Calculated properties

When BaBi2S4 (R-3m, rhombohedral) is calculated with DFT-HSE06, the calculated energy gap is 1.7 eV.
Measurements on CuMn2O4 (Fd-3m) find a density of 5270 kg/m³. We ran r2SCAN+U on tetragonal spinel CuMn2O4 and found that its mass density is 5.34 g/cm3 and its electronic DOS g(EF) is 0.31 per eV per atom.
We ran r2SCAN+rVV10 on Mg2ZnP2 (P-3m1, trigonal) and found that its mass density is 3.22 g/cm3, its decomposition energy (negative if stable) is 13 meV/atom and its E_coh per atom is 3.11 eV/atom.
When BaSiF6 (R-3m, rhombohedral) is calculated with DFT-PBE, the G is 22 GPa and the Young modulus is 57 GPa.